Simulation summary

Crystal  Symmetry  Functional  Atomic volume [A^3/atom]
tetragonal LiBe4  I4/m, tetragonal  r²SCAN  9.3
Cd2ZnI6  Ccce  r²SCAN  41.6